DFT results

- diamond cubic Si (Fd-3m), Pt at a substitutional site next to a C interstitial defect, charge -1, spin 1/2, about Cs symmetry, nucleus: Si with 4 Si at 2.30 to 2.36 Å, 3.36 Å from the atom with the most spin, mean of 2 alike: DD-PBE0 on HSE06 geometries atomic spin population (Voronoi partitioning) 0.028 electrons